DFT results

formula & space group & system & functional & remark & result \\
\hline
clean β-Si3N4(0001) slab & - & surface N atom (bonded to 2 Si, and to Si of the adsorbate; 0.2 Å below the adsorbate-free surface's top heavy atom) beside reacted SiHMe3 (split into C2H7Si (on N and Si) and CH3 (on Si)), coverage 0.67 per nm² & r2SCAN ΔSCF on r2SCAN+rVV10 geometries & its lab check passed, but had no case like this; the surface is metastable, as it has a lower form; other products may be lower & N 1s binding energy (referenced to the vacuum level of the adsorbate-free surface, calibrated to one measured line) 403.43 eV; N 1s CLS relative to the substrate component 0.80 eV; initial-state contribution to the N 1s core-level shift relative to the substrate peak 0.73 eV; N 1s final-state shift vs. the substrate line 0.07 eV \\
clean (110)-oriented InAs surface & - & reaction AsH3(g) → AsH2* + H* (dissociative adsorption; AsH2 goes to the In atom and H to the As atom) at two bonded surface atoms (bare In and bare As), 1.57 nm² cell & rev-vdW-DF2//r2SCAN+rVV10 & r2SCAN+rVV10 missed its lab check on barriers & activation energy from the adsorbed state 1.15 eV; TS energy vs. separated reactants 0.70 eV; reverse barrier 1.26 eV \\
OH-terminated amorphous Al2O3 (7.2 OH nm⁻²) & - & surface Al atom (bonded to 5 O, and to O of the adsorbate; 1.9 Å below the adsorbate-free surface's top heavy atom) beside intact adsorbed Si(OEt)4, coverage 0.45 per nm² & r2SCAN on r2SCAN+rVV10 geometries & one small patch, and a learned potential made the glass; the surface is metastable, as it has a lower form & ground-state partial charge on Al from Bader analysis 2.52 e; Bader charge of Al with the core hole (hole charge included) 2.96 e \\
monoclinic ZrO2 & P21/c & Fe on Zr's site, net spin 5 μB at charge -1 and 4 μB at charge -2 & DFT (r2SCAN) & such values missed their lab check & Franck–Condon relaxation energy in charge state -1 after a vertical transition from charge state -2 0.80 eV; Huang-Rhys parameter for charge state -1, from the relaxed geometry of charge state -2 14; accepting-mode phonon energy ħΩ for charge state -1, along the -1/-2 configuration coordinate 50 meV; Franck–Condon relaxation energy in charge state -2 after a vertical transition from charge state -1 0.76 eV; Huang-Rhys parameter for charge state -2, from the relaxed geometry of charge state -1 13; accepting-mode phonon energy ħΩ for charge state -2, along the -1/-2 configuration coordinate 48 meV \\
zinc-blende InP & #216 & V(In)-H(i) associate, charge -1, spin 1/2, about Cs symmetry, nucleus: P with 4 In at 2.56 to 2.57 Å, 4.06 Å from the atom with the most spin, mean of 2 alike & PBEsol on HSE06 geometries & the isotropic part lacks core polarization; in a test radical the isotropic part was over 25% off the all-electron value & isotropic hfcc a(³¹P) 29.2 MHz; b(³¹P) (A∥ = a + 2b) 17.4 MHz \\
reaction RuCp2* → Ru(cyclo[CCHCHCHCH])(Cp)* + H* on Al-terminated RuAl(100) precovered with 16.1 H per nm² & - & 1.61 nm² cell & harmonic transition-state theory on RPBE//rev-vdW-DF2 & the barrier may be too high, as the path starts above the reactants' lowest state; the barrier may be too low, as DFT didn't follow the whole path; may be too fast, as any rise to the separated fragments isn't counted & log10(kf/s⁻¹) at 200 °C 2.6; log10(kf/s⁻¹) at 300 °C 4.4; log10(kf/s⁻¹) at 400 °C 5.6 \\
HfO2 on Si(110) with an interfacial SiO2 layer & - & Si atom (bonded to 3 O at 1.71 Å and 1 Hf at 3.13 Å; 1.3 Å from the defect's centre; 1.6 Å into the amorphous SiO2 from the Si/SiO2 interface at the channel's upper face) at an O vacancy (charge 0; 2.2 Å into the amorphous SiO2 from the SiO2/HfO2 interface nearest the channel's upper face) in a stack & HSE06 ΔSCF & atoms' shifts narrowly missed their lab check; one small model of the interface; the frozen core made Si's shifts 12% too large in test molecules; includes this model's interface dipole & Si 2p BE shift (zero at the mean line inside defect-free Si) 1.53 eV \\
m-ZrO2(-111) fluorinated to 18.0 F per nm² & - & top Zr atom (originally bonded to 6 F; already out on the surface, 6.4 Å from its lattice site) carrying 2 CH3 (the surface has 2 F fewer), in a rebuilt form of the surface, 1.33 nm² cell & r2SCAN+rVV10 & includes a rearrangement of the surface; the surface has many rebuilt forms, and lower ones may exist; the surface is metastable, as it has a lower form & Bader charge of the Zr atom 2.48 e; combined Bader charge of the ligands -0.90 e; outward displacement of the Zr atom -1.29 Å; shortest surface bond of the Zr atom 2.09 Å; remaining surface coordination of the Zr atom, ligands excluded 4 \\
adsorbed Ir(C2H4)2(acac) on the iridium (100) surface & - & acac: acetylacetonate & r2SCAN+rVV10//rev-vdW-DF2 & the same calculation in rev-vdW-DF2 missed its lab check on binding energies & Gibbs adsorption energy within the harmonic approximation at 200 °C and 10 Pa -2.77 eV; Gibbs adsorption energy within the harmonic approximation at 300 °C and 10 Pa -2.44 eV; Gibbs adsorption energy within the harmonic approximation at 400 °C and 10 Pa -2.11 eV \\
amorphous oxide of In and Zn in the atomic ratio 1:5 & - & In atom (neighbours O at 2.13, 2.15, 2.17 and 2.32 Å; H at 2.22 Å; nearest metal Zn at 2.79 Å; 2.15 Å from the defect) with the most spin in its sphere at an O vacancy holding one H (charge 0; as H on metal; the missing O was bonded to 2 In and 1 Zn; nearest metals Zn at 2.0 Å, In at 2.1 Å, In at 2.6 Å, Zn at 2.8 Å and Zn at 3.0 Å) & HSE06 on r2SCAN geometries & a learned potential made the glass; it may ionize in a larger cell; this form is never the stable one in HSE06 & site-projected s spin magnetisation (PAW sphere) 0.097 electrons; α minus β p-electron population in the atom's PAW sphere 0.064 electrons; d component of the site-projected spin magnetisation (PAW sphere) 0.009 electrons \\
monoclinic HfO2 & #14 & Mg(Hf)-Si(Hf) associate, charge -1, spin 1/2, about C1 symmetry, nucleus: Hf with 7 O at 2.06 to 2.24 Å, 3.06 Å from the atom with the most spin & PBEsol on HSE06 geometries & this charge is never the stable one & local spin population from Voronoi analysis -0.003 electrons \\
cadmium-doped silicon (Fd-3m) with a substitutional dopant concentration of 7.7×10²⁰ cm⁻³ (1.56 at.%) & - & periodic array of neutral dopants, at the undoped r2SCAN lattice, no spin-orbit coupling & LAK on r2SCAN geometries & not checked against measurements; its carriers are neither clearly free nor bound; the valence band edge is ill-defined & calculated mean energy of the minority-spin in-gap impurity band above the valence band maximum 0.41 eV; calculated minimum energy E_min of the impurity-derived minority-spin gap states (vs. VBM) 0.26 eV; calculated top of the spin-down (minority) in-gap impurity band, referenced to the valence band top 0.62 eV; degree of filling of the minority-spin dopant band in the forbidden gap 7 %; percentage cadmium character of the dopant-induced in-gap band in the minority spin channel 20 %; contribution of the atoms neighboring Cd to the minority-spin in-gap impurity band 32 % \\
MgZnO2(Pmc21):Si_Zn 6.25%, 1.3×10²¹ cm⁻³ & - & ordered alloy, periodic array of neutral dopants, at the undoped r2SCAN lattice, no spin-orbit coupling & DFT (r2SCAN) & not checked against measurements & VBM shift upon doping, with host-core alignment -0.023 eV; unfolded weight at the valence band edge Ev 84 %; Si character of the VBM 0.0 %; change in CBM energy due to doping, with the host atom cores as reference -0.146 eV; conduction-band-edge spectral weight after doping 98 %; proportion of the CBM wavefunction residing on Si 1.2 % \\
the gas-phase reaction Ru(C2H5)Cp(CO)2 + Si(OH)(NH2)3 → Ru(OSi(NH2)3)Cp(CO)2 + C2H6 & - & second reactant: a molecular model of a silanol on nitride; surface modeled: silicon nitride & ωB97X-D3(BJ) & another of the model's groups binds in the highest saddle, which may lie too low & ΔS‡(298 K, 1 bar) relative to separated reactants on the singlet surface -214.4 J/(mol K); ΔZPE‡ (singlet, relative to separated reactants) -4.7 kJ mol⁻¹ \\
NH2- and H-covered AlN(10-10), each outermost Al bearing one NH2 and each outermost N one H & - & reaction N-AlMe(OiPr)* + NH3 + NH3 → N-Al(NH2)(OiPr)* + CH4 + NH3 (co-reactant's ligand exchange; following N-H* + AlMe2(OiPr) → N-AlMe(OiPr)* + CH4; the grafted Al is bonded to one N and one NH2 of the surface), 0.93 nm² cell & RPBE//r2SCAN+rVV10 & r2SCAN+rVV10 missed its lab check on barriers; a higher saddle may lie on the way; the saddle covers only a later part of the step; the saddle covers only part of the step & activation energy of the reverse reaction starting from the adsorbed products 2.37 eV \\
La,Nb co-doped antipolar orthorhombic Pbca ZrO2 with 6.25% La and 6.25% Nb on the cation sites & - & clamped to the polar phase's (001) plane at +2% biaxial strain, in its own lowest orientation, one quasi-random Zr28La2Nb2O64 cell & r2SCAN+rVV10 & - & volume per cation site 34.95 Å3; mean biaxial stress (tension positive) 7.3 GPa \\
the aqueous cleavage of the Ge-Ge bond of GeH2(GeH3)-GeH3 (a cluster model of germanium) by HF2⁻ & - & 6 further explicit waters, etchant at 1 mol/L, direct path with no adduct & LC-ωPBE-D3(BJ)/SMD//B3LYP-D4 & this method missed its lab check; rough, as its top isn't a saddle; ωB97M-V's barriers for Ge and SiGe are far above those from measured etch rates & largest free energy barrier at 25 °C measured from the reactants or any preceding minimum 166.5 kJ mol⁻¹; base-10 logarithm of the per-bond Eyring rate in s⁻¹ at 25 °C and an etchant concentration of 1 mol L⁻¹ -16.4 \\
amorphous Ga-Zn oxide (Ga:Zn = 2:1) & - & Ga atom (bonded to 4 O at 1.83 to 1.91 Å), defect-free, quenched sample 8 & r2SCAN with semicore states & such values missed their lab check; a learned potential made the glass & ⁷¹Ga C_Q 24.2 MHz \\
one Ar atom on a free-standing trigonal-prismatic (1H) MoS2 monolayer with one missing S in each face at the closest possible spacing & - & at the transition state for passing through & HSE06-D3(BJ) on r2SCAN+rVV10 geometries & bonds of the sheet break open; new bonds form within the sheet & largest antiparallel atomic moment, magnitude in the PAW sphere 0.86 Bohr magnetons; largest absolute atomic moment inside the PAW augmentation sphere 0.86 Bohr magnetons; calculated Γ-point band gap (79-atom sheet supercell) 1.15 eV \\
clausthalite (PbSe) & - & K(Pb) center & r2SCAN+rVV10 with HSE06 band edges & this method missed its lab check & upper limit of the stable charge-state range 0.00 e; q_min (lowest stable charge state) -1 e \\
amorphous In-Ga-Zn oxide (In:Ga:Zn = 4:1:1) & - & Zn atom (bonded to 5 O at 1.94 to 2.41 Å), defect-free, quenched sample 5 & r2SCAN with semicore states & such values missed their lab check; a learned potential made the glass & C_Q (e²qQ/h) of ⁶⁷Zn -14.1 MHz \\
zirconium incorporated at one Al lattice site 1.1 Å beneath the Al3Ti(110) surface (Al-terminated) & - & - & rev-vdW-DF2 & - & height h of Zr above the top atoms of the bare surface -1.21 Å; Zr displacement from the ideal lattice site 0.10 Å; Zr–Ti nearest-neighbour distance 2.75 Å; Zr–Al nearest-neighbour distance 2.87 Å; net Bader charge of Zr 0.49 e; maximum host-atom displacement Δr_max 0.10 Å \\
amorphous InGaZnO_x (In/Ga/Zn molar ratio 1/4/1) & - & Ga atom (neighbours O at 1.84, 1.85, 1.87 and 1.91 Å; nearest metal Ga at 3.09 Å; 3.48 Å from the defect) at an O vacancy with one H 4.3 Å away (charge 0; as H on metal; the missing O was bonded to 3 Ga; the metals nearest to the vacant site are Ga at 1.7 Å, Zn at 2.0 Å, In at 2.1 Å, Ga at 3.1 Å and Zn at 3.4 Å) & DFT (r2SCAN) & not checked against measurements; a learned potential made the glass; this method's Ga and In couplings were 30 to 70% too small in two measured radicals; the isotropic part lacks core polarization; this form is never the stable one in HSE06 & Ga-69 isotropic HFCC 33.7 MHz; smallest-magnitude principal value of the ⁶⁹Ga hyperfine tensor 31.4 MHz; intermediate-magnitude principal value of the ⁶⁹Ga hyperfine tensor 31.9 MHz; largest-magnitude ⁶⁹Ga A-tensor principal component 37.8 MHz \\
4H-SiC & #186 & Si(C)-F(i) associate, on the quasi-cubic site of C, net spin 1 μB at charge +2 and 0 μB at charge +1, in a metastable form at charge +2 & DFT (r2SCAN) & one charge is never the lowest (negative U); one charge would lose its carrier to a band; this method missed its lab check & E(+2/+1) - E_VBM -0.14 eV; E_CBM - E(+2/+1) 2.75 eV \\
amorphous In-Ga oxide (In:Ga = 1:5) & - & H atom (neighbours Ga at 1.58 Å (which has 4 O); nearest O at 2.60 and 2.62 Å) at an O vacancy with one H 2.1 Å away (charge 0; as H on metal; the missing O was bonded to 3 Ga; the metals nearest to the vacant site are Ga at 1.7 Å, Ga at 2.2 Å, Ga at 2.4 Å, Ga at 3.2 Å and Ga at 3.4 Å) & LAK on r2SCAN geometries & not checked against measurements; a learned potential made the glass; this form is never the stable one in HSE06 & isotropic ¹H HFCC 43.5 MHz; smallest-magnitude principal value of the ¹H hyperfine tensor 40.5 MHz; ¹H hyperfine interaction along the principal axis of second-strongest coupling 41.5 MHz; ¹H hyperfine interaction along the principal axis of strongest coupling 48.3 MHz \\
3-layer stack of α-In2Se3-type Ga2Se3 (fourfold side down) in AbBcA BaAcB AbBcA stacking & - & sites lettered from the bottom, anions in capitals & r2SCAN+rVV10 & not checked against measurements & magnitude of the dipole-induced potential step across an isolated α-In2Se3-type Ga2Se3 layer on this lattice 1.285 V \\
reaction MoH2Cp2* → MoH2(cyclo[CCHCHCHCH])(Cp)* + H* on Mo(110) precovered with 6.8 O per nm² & - & 1.75 nm² cell & rev-vdW-DF2 & this method missed its lab check on clean surfaces' barriers; an adsorbate's ring lies on the surface, and has nearly left its metal & forward activation barrier from the adsorbed reactant 1.26 eV \\
amorphous In-Ga oxide (In:Ga = 1:1) & - & O atom (bonded to 3 Ga; 2.66 Å from the defect) at an O vacancy (charge +2; the missing O was bonded to 1 In and 2 Ga; nearest metals In at 2.4 Å, Ga at 2.9 Å, In at 3.3 Å, Ga at 3.4 Å and Ga at 3.5 Å) & DFT (r2SCAN) & not checked against measurements; a learned potential made the glass; includes a lasting rearrangement of the glass; without the cell's charged background, about 0.2 eV higher per unit of positive charge; with the core hole its sign may differ & initial-state O 1s core-level binding energy shift relative to the O average in the defect-free film 0.92 eV; defect-induced initial-state shift in the O 1s binding energy of the same atom -0.06 eV \\
bare Al(111) & - & reaction AlCl3 → AlCl2* + Cl* (dissociative adsorption), 1.10 nm² cell & r2SCAN+rVV10 & this method missed its lab check on barriers & activation energy from the adsorbed state 0.43 eV; TS energy vs. separated reactants -0.77 eV; reverse barrier 0.03 eV \\
(110) surface of ZnF2 with one extra ZnF2 unit & - & ligand transfer F* + SiHCl(CH3)2 → Cl* + SiHF(CH3)2, which hands Cl to the added Zn atom (originally bonded to 5 F), 1.65 nm² cell & rev-vdW-DF2//r2SCAN+rVV10 & r2SCAN+rVV10 missed its lab check on barriers; a more strongly bound state lies off this path; the product has a lower form & overall energy barrier, desorption included (largest energy rise from any state to any later state) 0.83 eV \\
Ta5N6 & P63/mcm & neutral Ta vacancy, the lowest of the inequivalent Ta sites, removed Ta referred to the pure element & RPBE on rescaled r2SCAN geometries & not checked against measurements; the real crystal is probably full of vacancies, unlike this ideal one & E_form -0.22 eV \\
3C-SiC:Se (F-43m, [Se] = 1.5×10²¹ cm⁻³, 3.12% of Si sites) & - & periodic array of neutral dopants, at the undoped r2SCAN lattice, site symmetry -43m, no spin-orbit coupling & HSE06 on r2SCAN geometries & this method missed its lab check; another form is close in energy, and other methods may prefer it; the Fermi level is uncertain & Fermi level with the valence band maximum set to zero 3.008 eV \\